{"formula": "hexagonal NbSe2", "sg": "P6_3/mmc", "case": "-3% biaxial (0001) strain at constant perpendicular cell length", "xc": "r2SCAN+D3(BJ)", "DOS near EF (about ±0.4 eV) [states/eV per atom]": 0.561, "strain energy [meV atom⁻¹]": 24.16, "half-trace of the in-plane stress tensor (compression negative) [GPa]": -6.374}
{"formula": "tetragonal Al3NbRu4", "sg": "P4/mmm", "xc": "r2SCAN-L", "DOS near EF (about ±0.4 eV) [states/eV per atom]": 0.561}
{"formula": "orthorhombic Al8CN4S2Si", "sg": "Amm2", "case": "uniaxial strain ∥ [100]: -4.5%", "xc": "MS0", "DOS near EF (about ±0.4 eV) [states/eV per atom]": 0.098}
{"formula": "HfZrTi2C2N2", "sg": "C2/m", "xc": "DFT-HSE06", "DOS near EF (about ±0.4 eV) [states/eV per atom]": 0.259}